Calculated properties

| Formula | Case | Method | Remark | ¹⁷O C_Q [MHz] |
|---|---|---|---|---|
| amorphous InGaZnO4 (cooled at 3 K/ps) | O atom (bonded to 1 Ga and 2 Zn at 1.79 to 1.97 Å), defect-free, quenched sample 4 | HSE06 on r2SCAN geometries | such values missed their lab check; a learned potential made the glass | 5.50 |